First-principles data

r2SCAN+rVV10 predicts that a free-standing (001) film of 6 cation layers cut from monoclinic (P21/c) ZrO2 (2×1 cell, bare, doped with 1 Ce for Zr per 54 Å² cell, dopants in the second cation layer) (remark: this method missed its lab check) has a Ce segregation energy relative to the film center, negative when favorable of -0.309 eV per Ce.